Simulation summary

We ran rev-vdW-DF2 on solid Lu(diglyme)(hfac)3 (molecular crystal, space group Pna21, 4 formula units per primitive cell, hypothetical packing copied from the Tb analogue) and found that its mean Lu-O bond length is 2.360 Å, its shortest intermolecular F-H contact is 2.43 Å, its shortest intermolecular F-F contact is 2.71 Å and its shortest intermolecular C-C contact is 3.46 Å.